Calculated properties

orthorhombic Ag1 Ba4 Se3 in No. 47 was studied in r²SCAN+rVV10, where its shortest Ba–Se distance equals 3.26 Å and its shortest Ag–Ba distance equals 3.31 Å.
Pd8Zn2Se in P4/mmm was studied in DFT (r2SCAN), where its absorption cross section per particle volume (C_abs/V) for a small sphere immersed in water, 400 to 700 nm equals 18 μm²/μm³ and its absorption cross section per particle volume (C_abs/V) for a small sphere immersed in water, 700 to 1350 nm equals 3.7 μm²/μm³.
cubic Ge1 P2 in No. 205 was studied in DFT (r2SCAN), where its wavelength of the reflectance dip equals 520 nm and its reflectance at the dip equals 46 %.
Within DFT (r2SCAN), Ba2MgAg6Ga in R-3m is found to have a lightness (L*) of 85, a colour parameter a* of 0.00, a b* value of 13 and a CIE 1976 a,b chroma of 13.
cubic Be13 Yb1 in No. 226 was studied in DFT (r2SCAN), where its enthalpy of formation equals -0.16 eV/atom.
Within DFT (r2SCAN), tetragonal Ba1 Cu4 Si2 in No. 140 is found to have an enthalpy of formation of -0.18 eV/atom.
Within DFT (r2SCAN), rhombohedral Ba1 Ge2 Li2 Mg2 in No. 166 is found to have a wavelength of the reflectance dip of 520 nm and a reflectance at the dip of 41 %.
Within r²SCAN + SOC, monoclinic Bi1 Li3 Mn1 O6 in No. 5 is found to have a magnetocrystalline anisotropy energy per unit volume of 0.18 MJ/m³ and an E_MAE of 0.13 meV per magnetic atom.